DFT results

Formula  Space group  Case  Functional  Remark  Result
Pb4SeTe3  R3m, No. 160  -  PBE  -  heat of formation -0.3 eV/atom
SeSi3O8  C2, No. 5  -  MACE-MPA-0 (machine-learned potential)  without LO-TO splitting  highest-frequency Γ mode without LO–TO splitting 1125 cm⁻¹
Nb4AsP3  C2, No. 5  -  SevenNet-0 (machine-learned potential)  -  atomic volume 17 Å^3/atom
NbSiC2  R3m, No. 160  -  PBE  -  atomic volume 12 Å^3/atom
Sr2ScTe3F  I4mm, No. 107  pressure: 3 GPa  PBE  -  calculated E_gap 0.6 eV
SnSi5C6  P3m1, No. 156  ε_biax = -2.4% in the (10-10) plane  HSE03  -  calculated E_gap 1.0 eV
defect chalcopyrite CdGa2Se4  -  ε_biax = +1% in the (110) plane  SevenNet-l3i5+D3(BJ) (machine-learned potential)  -  elastic strain energy 1.080 meV/atom; ⟨σ∥⟩ (tension positive) 0.679 GPa
ThMoB4  Cmmm, No. 65  -  LAK  doubtful: it includes the strain energy of another functional's geometry  heat of formation -0.6 eV/atom
Tm2FeB4  Ibam  -  PBE  -  heat of formation 0.0 eV/atom
CsTlNb2O7  P4/mmm, No. 123  -  PBEsol  -  a-axis lattice constant 3.846 Å; cell length c 11.47 Å; theoretical density 6.216 g cm⁻³; average distance from each atom to its closest neighbor 2.111 Å; distance from niobium to the closest atom in its first coordination shell 1.779 Å; distance from Nb to its farthest first-shell neighbor 1.969 Å
BiSbTe3  R3m, No. 160  -  PET-OMAD-S+D3(BJ) (machine-learned potential)  -  elastic stiffness c44 38.58 GPa; Poisson's ratio (Voigt–Reuss–Hill average) 0.306
SnPtS4  C2/m  -  PBE+D3(BJ)  -  atomic volume 20 Å^3/atom
HfSnS3Se  Cm, No. 8  (001) plane strained biaxially by +2%, remaining dimensions unchanged  PBE+D3(BJ)  -  calculated E_gap 0.0 eV
TiReS2Se2  R3m  -  PBE+D3(BJ)  -  theoretical density 6.793 g cm⁻³; average distance from each atom to its closest neighbor 2.448 Å; a-axis lattice constant 3.325 Å; cell length c 34.94 Å; mean Ti-site bond distance (CN = 6) 2.478 Å
Zn6SeTe5  P-3m1, No. 164  -  PET-MAD-S 1.6 (machine-learned potential)  -  lowest ω_opt(Γ) (< 0 if imaginary) -71.13 cm⁻¹
RuCoNiSi6  Imm2, No. 44  -  PBE  -  density of states N(E) averaged over approximately EF ± 0.2 eV 0.347 states/eV per atom
Mg2PBr  P-6m2, No. 187  +4.5% shear deformation between [1-100] and [11-20]  PBEsol  -  elastic strain energy 0.605 meV/atom; shear stress 0.178 GPa
PtPd2Ni3Si3  Pm  -2% biaxial strain in the (001) plane  PBE  -  a-axis lattice constant 6.160 Å; b-axis lattice constant 3.331 Å; cell length c 6.379 Å; theoretical density 9.488 g cm⁻³; average distance from each atom to its closest neighbor 2.339 Å; distance from palladium to the closest atom in its first coordination shell 2.313 Å
NiI2  -  two-dimensional (2D) nanosheet  HSE06  -  ionization energy 6.4 eV
CsPbBrCl2 perovskite  P4/mmm, No. 123  ε_biax = -3% in the (100) plane  MACE-MPA-0 (machine-learned potential)  -  elastic strain energy 12.02 meV/atom; ⟨σ∥⟩ (tension positive) -1.715 GPa
La2ScAlO6  C2/m, No. 12  -  SevenNet-0 (machine-learned potential)  -  atomic volume 12 Å^3/atom
TaP  P-6m2, No. 187  -  PBE  -  density of states N(E) averaged over approximately EF ± 0.2 eV 0.148 states/eV per atom
WMo3S8  Imm2, No. 44  ε_biax = -1.2% in the (010) plane  PBE+D3(BJ)  -  a-axis lattice constant 3.113 Å; b-axis lattice constant 24.26 Å; cell length c 5.391 Å; theoretical density 5.939 g cm⁻³; average distance from each atom to its closest neighbor 2.393 Å; distance from sulfur to the closest atom in its first coordination shell 2.391 Å
Ce2SrPbO6  R3, No. 146  ε_biax = -3% in the (11-20) plane  PBEsol  -  directional harmonic mean hole mass ⟨1/mh*⟩⁻¹ 2.844 m0; elastic strain energy 13.61 meV/atom; ⟨σ∥⟩ (tension positive) -4.412 GPa